α-cristobalite SiO2(101) with 4.9 Si-CH3 per nm², etch step (*O)3Si(CH3) + H2O(g) → (*O)3Si(OH) + CH4(g) (H2O replacing CH3), computational cell spanning 1.63 nm² in the surface plane by HSE06-D3(BJ)//r2SCAN+rVV10 with a ωB97M-V cluster correction (remark: not checked against measurements) => adsorption energy ΔE_ads of the unreacted species (more negative = more strongly bound) -0.33 eV, reaction energy from separated reactants to separated products -1.14 eV, energy change on forming the adsorbed products from the separated reactants -1.24 eV, desorption energy E_des of the volatile product 0.09 eV
In-Ga-Zn oxide (amorphous, 2:1:2 metal atomic ratio), Zn atom (bonded to 3 O; to 4 O without the defect; 2.58 Å from the defect) at an O vacancy (charge 0; the missing O was bonded to 2 In and 2 Zn; nearest metals In at 2.0 Å, In at 2.2 Å, Zn at 2.6 Å, Zn at 3.1 Å and In at 3.7 Å) by HSE06 on r2SCAN geometries (remark: such values missed their lab check; a learned potential made the glass; it may ionize in a larger cell; the sign means little, as η is near 1) => ⁶⁷Zn NMR quadrupolar coupling parameter C_Q -46.5 MHz
amorphous In-Zn oxide (In:Zn = 1:1), Zn atom (neighbours O at 1.96, 1.97, 2.03, 2.09 and 2.35 Å; nearest metal Zn at 2.95 Å; 2.41 Å from the defect) at interstitial H (charge +1; as a hydroxyl; nearest metals Zn at 2.2 Å, Zn at 2.4 Å, Zn at 2.5 Å, In at 2.6 Å and In at 2.7 Å) by LAK ΔSCF on r2SCAN geometries (remark: not checked against measurements; a learned potential made the glass; includes a lasting rearrangement of the glass; without the cell's charged background, about 0.2 eV higher per unit of positive charge) => Zn 2p XPS binding energy shift vs. the mean over Zn atoms in the defect-free film -0.20 eV
In-N bond breaking by HF(aq) plus H3O⁺(aq) in InN modeled as an In(OH)F(H2O)-NHIn(OH)2(H2O) cluster, with 3 extra waters treated explicitly, 1 mol L⁻¹ preassembled etchant, metal first coordinates the incoming group by r2SCAN-D4/SMD//B3LYP-D4 (remark: this method missed its lab check; the metal has fewer neighbors than in many solids, so may react far more easily than its film; the metal may hold too few waters; ωB97M-V's barriers on metals are below measured ones; forms with a further bridge, which can be much lower, were left out) => Gibbs free energy barrier at 25 °C (largest rise from the reactants or any preceding minimum) 79.4 kJ/mol, per-bond log10 TST rate (rate in s⁻¹) for 1 M preassociated etchant at T = 25 °C -1.1
isolated slab with 5 metal-atom layers built from bulk P42/nmc ZrO2 in the (101) orientation, indices referred to a 3.6 × 3.6 × 5.2 Å cell, 4 O adsorbed as peroxide per 45 Å² surface cell on each side by r2SCAN+rVV10 (remark: not checked against measurements) => mean bond length of peroxide O bound to 3 cations (at the face with the lower vacuum level) 2.24 Å, mean Bader charge of peroxide O bound to 3 cations (at the face with the lower vacuum level) -0.72 e
one Li adatom on free-standing 1L 1H-MoS2 with one substitutional Re (Re_Mo), as adsorbed by r2SCAN+rVV10 (remark: this method missed its lab check) => magnitude of z relative to the sheet midplane 3.01 Å
gaseous Si(NEt2)(OMe)2, name: (diethylamido)dimethoxosilicon by binary-encounter-Bethe (BEB) theory on Hartree-Fock orbitals with an ωB97M-V threshold (remark: not checked against measurements) => maximum total ionisation cross section by electron impact 23.8 Å², peak position of the electron-impact ionization cross section 79 eV
gaseous ZrCpCl2, name: dichloro(cyclopentadienyl)zirconium by ωB97M-V//ωB97X-D3(BJ) => energy change of the cation on relaxation from the neutral geometry -0.08 eV